Calculations on HfMoN2 (P-6m2) with r²SCAN yield a ΔEf of -1.10 eV/atom.